transition-state theory on rev-vdW-DF2//r2SCAN+rVV10 gives the reaction C5H7O2* + H* → Hacac at a full inhibitor layer of acetylacetone (enol) (bound by Hacac + NH2* → C5H7O2* + NH3; 3.4 per nm²) on amorphous Si3N4 with 4.3 NH2 and 4.3 NH per nm² (1.16 nm² cell) (remark: r2SCAN+rVV10 missed its lab check on layers' densities and losses; a higher saddle may lie on the way; from a constrained structure, not a true saddle; its edge-sharing tetrahedra may be unusually reactive; one patch of a glass that a learned potential made; the loss may only thin the layer; the product isn't quite the equation's; the slab has a lower form; with estimated vibrations) a log10 of the net rate per site in s⁻¹, ignoring competing reactions (150 °C) of -30.7, a log10 of the net rate per site in s⁻¹, ignoring competing reactions (250 °C) of -22.3, a log10 of the net rate per site in s⁻¹, ignoring competing reactions (350 °C) of -16.5 and a log10 of the net rate per site in s⁻¹, ignoring competing reactions (450 °C) of -12.4.

transition-state theory on rev-vdW-DF2//r2SCAN+rVV10 predicts that the reaction O-H* + Ru(tmm)(CO)3 → O-Ru(CO)3(tmm·H)* (Ru(tmm)(CO)3 = tricarbonyl(trimethylenemethane)ruthenium) at a full inhibitor layer of CF3COOH (bound by CF3COOH + OH* → C2O2F3* + H2O; 3.4 per nm²) on a-SiO2 (4.1 OH/nm²) (1.45 nm² cell, gas at 10 Pa) (remark: not checked against measurements; a higher saddle may lie on the way; from a constrained structure, not a true saddle; one patch of a glass that a learned potential made; the product can fall back, so it assumes a further step that takes 1 s; the slab has a lower form; with estimated vibrations) has a log10 of the net rate per site in s⁻¹, ignoring competing reactions (150 °C) of -29.3, a log10 of the net rate per site in s⁻¹, ignoring competing reactions (250 °C) of -26.5 and a log10 of the net rate per site in s⁻¹, ignoring competing reactions (350 °C) of -24.5.